DFT results

Q: What does r2SCAN give for Ca on Mg's site in MgZnO2 [Pmc21] (an ordered alloy)?
A: The d_min(Ca–O), q = +1 is 2.19 angstrom, the displacement of Ca from the lattice site in charge state +1 is 0.07 angstrom, the d_min(Ca–O), q = 0 is 2.20 angstrom and the displacement of Ca from the lattice site in charge state 0 is 0.04 angstrom.